Computed values

| formula | space group | system | theory | result |
|---|---|---|---|---|
| cubic AgF₆Rb₂Rh | #225 | - | the Bethe-Salpeter equation (on r²SCAN's bands) | binding energy of the lowest singlet exciton by the Bethe-Salpeter equation 2.573 eV; height of the lowest singlet exciton above the lowest triplet 562.6 meV |
| hexagonal GePPd₂Sr₂ | #187 | wavelength: 633, thickness: 10 | PBEsol, for the best-conducting or the mean polarisation | energy of the lowest plasmon for the best-conducting or the mean polarisation 3.30 eV |
| monoclinic As₃Ba | #12 | - | r²SCAN+rVV10 | magnetic moment 0.00 μB per atom |
| rhombohedral CrO₂Tl | #166 | - | r²SCAN+U+rVV10 | density 9.28 g/cm³; states at Fermi level 0.23 per eV per atom |
| TlAl3(BO3)4 | R32 | - | r2SCAN | electronic permittivity by r2SCAN 3.56 |
| trigonal B₂Mo₃O₁₂ | #157 | - | r2SCAN | magnetic moment 0.00 μB per atom |
| BaAsH | Cmcm | - | r2SCAN | volume 23.6 Å³ per atom |
| rhombohedral Cs₃Tl₅ | #160 | - | r²SCAN+rVV10 | magnetic moment 0.00 μB per atom |
| hexagonal actinium trihydride | #176 | - | r2SCAN | theoretical least direct gap 3.65 eV |
| rhombohedral Bi₂LiNbO₆ | #146 | - | r2SCAN | density 7.61 g/cm³; energy above competing phases 52 meV/atom; cohesive energy 4.97 eV/atom |
| orthorhombic In₃O₈ScSr₂ | #31 | - | r2SCAN | magnetic moment 0.00 μB per atom |
| rhombohedral AlCrO₃ | #161 | - | r2SCAN | formation energy -2.85 eV per atom |
| LiLaSn2 | P21/m | - | r2SCAN | volume 25.4 Å³ per atom |
| monoclinic HgNiS₂ | #14 | - | HSE06 with spin-orbit coupling | excess of the least direct gap over the band gap by HSE06 with spin-orbit coupling 0.41 eV; narrowing of HSE06's band gap by spin-orbit coupling 0.00 eV |
| LuNiOsSi2 | I-4m2 | - | r2SCAN | phonon-limited resistivity at 300 K along the best direction in r2SCAN 12.61 μΩ cm |
| rhombohedral zirconium trichloride | #167 | - | r²SCAN+D4 | theoretical band gap 0.00 eV |